1. homogeneous gas reaction in which InCl₃ and SiF₄ swap ligands to yield InCl₂F and SiClF₃: transition-state theory with Eckart tunneling on ωB97M-V//ωB97X-D3(BJ) (remark: not checked against measurements; part of the path wasn't followed, so the barrier may be higher) log10 P_rxn (per collision, T = 100 °C, high-pressure limit) -13.9, log10 P_rxn (per collision, T = 200 °C, high-pressure limit) -11.2, log10 P_rxn (per collision, T = 300 °C, high-pressure limit) -10.0, log10 P_rxn (per collision, T = 400 °C, high-pressure limit) -9.2
2. gas-phase abstraction Ru(PhEt)(chd) + F → Ru(cyclo[CH2CHCHCHCHCH])(PhEt) + HF, PhEt: ethylbenzene, chd: 1,3-cyclohexadiene: transition-state theory with Eckart tunneling on ωB97M-V//ωB97X-D3(BJ) (remark: not checked against measurements; in ωB97M-V at 300 °C it's limited by collisions, so only an upper bound; overstated, as the saddle lies below the reactants) log10 P_rxn (per collision, T = 100 °C, high-pressure limit) 0.0, log10 P_rxn (per collision, T = 200 °C, high-pressure limit) 0.0, log10 P_rxn (per collision, T = 300 °C, high-pressure limit) 0.0, log10 P_rxn (per collision, T = 400 °C, high-pressure limit) 0.0
3. gas-phase reaction between MoO₂Br₂ and HCOOH yielding the addition product MoO(HCOO)(OH)Br₂: transition-state theory with Eckart tunneling on ωB97M-V//ωB97X-D3(BJ) (remark: not checked against measurements; may be far slower at low pressure) log10 P_rxn (per collision, T = 100 °C, high-pressure limit) -8.5, log10 P_rxn (per collision, T = 200 °C, high-pressure limit) -8.0, log10 P_rxn (per collision, T = 300 °C, high-pressure limit) -7.6, log10 P_rxn (per collision, T = 400 °C, high-pressure limit) -7.3
4. homogeneous gas reaction in which RuHF₄ and BH₃ swap ligands to yield RuH₂F₃ and BH₂F: transition-state theory with Eckart tunneling on ωB97M-V//ωB97X-D3(BJ) (ωB97X-V for some structures) (remark: not checked against measurements; in ωB97M-V at 300 °C it's limited by collisions, so only an upper bound; a lower saddle may exist; needs a change of spin, so may be far slower; overstated, as the saddle lies below the reactants; a path in another spin may be far faster) common logarithm of the reaction probability per collision, high-pressure limit, 100 °C, quartet path 0.0, common logarithm of the reaction probability per collision, high-pressure limit, 200 °C, quartet path 0.0, common logarithm of the reaction probability per collision, high-pressure limit, 300 °C, quartet path -0.2, common logarithm of the reaction probability per collision, high-pressure limit, 400 °C, quartet path -0.4
5. reaction of SiH₂(N(CH₃)₂)(OH) with H₂O in the gas phase to give SiH(N(CH₃)₂)(OH)₂ and H₂: transition-state theory with Eckart tunneling on ωB97M-V//ωB97X-D3(BJ) (remark: this method missed its lab check on rates) log10 P_rxn (per collision, T = 100 °C, high-pressure limit) -21.3, log10 P_rxn (per collision, T = 200 °C, high-pressure limit) -18.0, log10 P_rxn (per collision, T = 300 °C, high-pressure limit) -15.8, log10 P_rxn (per collision, T = 400 °C, high-pressure limit) -14.2
6. gas-phase ligand exchange Pt(acac)2 + SiH₂Cl₂ → PtH(acac) + SiHCl₂OC(CH₃)(CHC(CH₃)(O)), acac: acetylacetonate: transition-state theory with Eckart tunneling on ωB97M-V//ωB97X-D3(BJ) (remark: not checked against measurements) log10 P_rxn (per collision, T = 100 °C, high-pressure limit) -19.5, log10 P_rxn (per collision, T = 200 °C, high-pressure limit) -16.5, log10 P_rxn (per collision, T = 300 °C, high-pressure limit) -14.5, log10 P_rxn (per collision, T = 400 °C, high-pressure limit) -13.1
7. gas-phase oxidative addition Ru(CH3)Cp(CO) + CH4 → RuH(CH3)2Cp(CO): transition-state theory with Eckart tunneling on ωB97M-V//ωB97X-D3(BJ) (remark: this method missed its lab check on rates; one step's saddle wasn't found in DFT; may be far slower at low pressure) log10 P_rxn (per collision, T = 100 °C, high-pressure limit) -7.0, log10 P_rxn (per collision, T = 200 °C, high-pressure limit) -6.6, log10 P_rxn (per collision, T = 300 °C, high-pressure limit) -6.2, log10 P_rxn (per collision, T = 400 °C, high-pressure limit) -6.0
8. gas-phase ligand exchange VOCl3 + Al(N(CH3)2)3 → VO(N(CH3)2)Cl2 + Al(N(CH3)2)2Cl: transition-state theory with Eckart tunneling on ωB97M-V//ωB97X-D3(BJ) (remark: not checked against measurements; one step's saddle wasn't found in DFT; overstated, as the saddle lies below the reactants) log10 P_rxn (per collision, T = 100 °C, high-pressure limit) -1.5, log10 P_rxn (per collision, T = 200 °C, high-pressure limit) -2.7, log10 P_rxn (per collision, T = 300 °C, high-pressure limit) -3.5, log10 P_rxn (per collision, T = 400 °C, high-pressure limit) -4.0
9. the gas-phase abstraction Rh(Me-amd)(CO)2 + CH3 → Rh(CH3NC(CH2)NCH3)(CO)2 + CH4, Me-amd: N,N'-dimethylacetamidinate: transition-state theory with Eckart tunneling on ωB97M-V//ωB97X-D3(BJ) (remark: not checked against measurements) log10 P_rxn (per collision, T = 100 °C, high-pressure limit) -9.6, log10 P_rxn (per collision, T = 200 °C, high-pressure limit) -8.8, log10 P_rxn (per collision, T = 300 °C, high-pressure limit) -8.1, log10 P_rxn (per collision, T = 400 °C, high-pressure limit) -7.6